Simulation summary

## Ni5Al3 [Cmmm], Al on Ni's site, site of multiplicity 2 and symmetry mmm, with the a axis shorter than b
r2SCAN + dilute-defect thermodynamics results
remark: not checked against measurements
apparent defect formation energy at 300 °C, stoichiometric composition: 0.43 eV
E_f^eff (300 °C, 0.2 at.% excess Al): 0.00 eV
E_f^eff (300 °C, 0.2 at.% excess Ni): 0.86 eV

## gaseous Sn(NHMe)4⁺, doublet, cation of: tetrakis(methylamido)tin
ωB97X-D3(BJ) results
Hirshfeld charge on Sn: 0.75 e
least positive Hirshfeld charge on one methylamido ligand: -0.05 e
most positive Hirshfeld charge on one methylamido ligand: 0.40 e
Hirshfeld spin density on Sn: 0.03
lowest Hirshfeld spin population on one methylamido ligand: 0.00
highest Hirshfeld spin population on one methylamido ligand: 0.95

## first intermediate in the aqueous cleavage of the Si-N bond of Si(OSi(OH)3)(OH)2-NHSiH3 (a cluster model of nitride with silica on it) by water, 3 further explicit waters, in pure water, associative path; at this point: adduct
B3LYP-D4/C-PCM results
Si–N distance to the leaving group: 1.952 Å

## Re [P63/mmc], Zr on Re's site at the I2 stacking fault on (0001)
r2SCAN results
remark: this method missed its lab check
Δγ per 1% of sites (dilute random solution estimate): -53.6 mJ/m²

## low-density amorphous form of SiO₂, one N2 molecule, single-cell bottleneck in a ring containing 8 silicon and 8 oxygen atoms, center-to-nearest-atom distance 2.76 Å in the pristine glass, closest approach 2.84 Å between N and O
r2SCAN+rVV10 results
remark: the glass is a bond-switching model; one of the path's saddles is unconfirmed, so the barrier may be too low; the top is approximate, as no saddle converged
diffusion jump length λ: 4.8 Å
largest net host-atom displacement for the hop across the barrier: 0.0 Å
Em of that single hop from its higher-energy site (coarser settings): 0.20 eV
migration energy Em for that individual jump from its deeper side, computed with coarser settings: 0.20 eV

## reaction HCl* + O* → OH* + Cl* on Ni/Si-terminated NiSi(111) precovered with 10.4 O per nm², surface cell area 1.16 nm²
r2SCAN+rVV10//rev-vdW-DF2 results
remark: the same calculation in rev-vdW-DF2 missed its lab check on clean surfaces' barriers; the surface itself rearranges; the layer rearranges into a lower form than its reference; an adsorbed state may be short-lived; the layer has a lower arrangement that the search missed; the layer rearranges into a higher form than its reference, and a lower one may exist; the search may have missed a lower arrangement of the layer; may include a further rebuilding of the surface; the top lies below the separated reactants or products
reverse activation energy relative to the separately adsorbed products: 0.52 eV

## aqueous complex formation ([Sn(H₂O)₅]^2+ + C₃H₃N₂^- = [Sn(C₃H₄N₂)(OH)(H₂O)]^+ + 3 H₂O), ligand, in any protonation state: imidazole
DLPNO-CCSD(T)/CBS//B3LYP-D4 plus ωB97M-V/SMD solvation with no outer waters results
remark: the same calculation in ωB97M-V/SMD missed its lab check; the method's mean absolute error on like measurements is 9.5 log units
log10 K_assoc at T = 25 °C: 25.4

## gas-phase ion-pair formation e⁻ + TMDSO → (CH3)2SiHOSi(CH3)2⁺ + H⁻ + e⁻, parent molecule: 1,1,3,3-tetramethyldisiloxane
r2SCAN-D4//ωB97X-D3(BJ) results
remark: not checked against measurements
thermodynamic threshold energy at 0 K: 9.07 eV

## polar orthorhombic (Pca21) HfO2 with Zr on 25% of the cation sites, with the dopants filling adjacent cation planes in turn, normal to the polar phase's b axis, stress-free, Hf24Zr8O64 cell
r2SCAN+rVV10 results
effective number of nearest neighbors of Zr: 6.8
average bond length lav of Zr: 2.145 Å
effective number of nearest neighbors of Hf: 6.8
average bond length lav of Hf: 2.133 Å
effective number of nearest neighbors of O: 3.4
average bond length lav of O: 2.134 Å

## amorphous GaZnO_x (Ga/Zn = 2/1), Zn atom (neighbours O at 1.96, 1.99, 2.08 and 2.32 Å; nearest metal Ga at 2.78 Å; 1.64 Å from the defect) at an O vacancy (charge +1; the missing O was bonded to 2 Ga and 1 Zn; nearest metals Zn at 1.6 Å, Ga at 1.7 Å, Ga at 2.7 Å, Ga at 3.2 Å and Ga at 3.5 Å)
LAK on r2SCAN geometries results
remark: a learned potential made the glass; this form is never the stable one in HSE06
s-projected atomic spin population (PAW sphere): 0.028 electrons
p contribution to the atom's net spin in its projector augmented-wave (PAW) sphere: 0.039 electrons
l = 2 spin population in the atom's PAW augmentation sphere: 0.013 electrons

## non-crystalline In–Ga–Zn oxide with [In]:[Ga]:[Zn] = 3:1:2, O atom (bonded to 3 In and 1 Zn; 3.56 Å from the defect) at an O vacancy (charge +2; the missing O was bonded to 3 In and 1 Zn; nearest metals Zn at 1.9 Å, In at 1.9 Å, In at 2.6 Å, In at 2.9 Å and In at 3.0 Å)
HSE06 on r2SCAN geometries results
remark: such values missed their lab check; a learned potential made the glass; the sign means little, as η is near 1
electric quadrupole coupling constant C_Q of the O-17 nucleus: 2.34 MHz

## As-substituted Si₃Ge (P-4m2, 1.56% of Ge atoms replaced, dopant density 1.9×10²⁰ cm⁻³), periodically doped ordered alloy, neutral impurities, r2SCAN cell parameters from before doping, excluding SOC
r2SCAN results
remark: not checked against measurements
energy of the conduction valley at 0.33 of the way from Γ to Z relative to the band edge (undoped host): 0.189 eV
change on doping in the energy of the conduction valley at 0.33 of the way from Γ to Z relative to the band edge: 0.018 eV

## monoclinic HfO₂(1̄11) hydroxylated to 2.3 bridged and 2.3 terminal OH groups/nm², reacted Si(nPr)Cl3 (split into C3H7Cl2Si (on Hf and O) and Cl (on Hf)), surface coverage 0.76 nm⁻²
r2SCAN on r2SCAN+rVV10 geometries results
remark: other products may be lower
ΔE_vac relative to the adsorbate-free surface: 0.10 eV

## the gas-phase reaction Se(SiMe3)2 + H2O → Se(SiMe3)(OH) + SiHMe3
transition-state theory on PBE0-D3(BJ) results
remark: not checked against measurements; the barrier from the reactants' complex may be much higher
log10 of the pseudo-first-order rate coefficient (s⁻¹) at 200 °C under 100 Pa of the co-reactant: -38.8
log10 of the pseudo-first-order rate coefficient (s⁻¹) at 300 °C under 100 Pa of the co-reactant: -31.4
log10 of the pseudo-first-order rate coefficient (s⁻¹) at 400 °C under 100 Pa of the co-reactant: -26.3

## w-CoO(0001) with a bridging OH density of 5.7 × 10¹⁴ cm⁻² (Co native oxide model), ethanol adsorbed, 1.40 nm² supercell
optB88-vdW//r2SCAN+rVV10 results
remark: not checked against measurements; includes a rearrangement of the surface; this method nearly closes the oxide's gap
molecular adsorption energy (negative if bound): -1.18 eV

## TiN(111)/o-Hf₀.₅Zr₀.₅O₂/TiN(111) capacitor with 5.6 excess O atoms/nm², O atom (bonded to 3 Ti at 2.05 to 2.36 Å and 1 Hf at 2.08 Å; 2.1 Å from the defect's centre; 1.3 Å outside the electrode's outer plane that the polarization points towards) at interstitial H (2.5 Å into the orthorhombic Hf0.5Zr0.5O2 from the electrode's outer plane that the polarization points towards) in a stack
r2SCAN results
remark: one small model of the interface; the oxide has a head-to-head domain wall
q_Bader(O) in the ground state: -1.39 e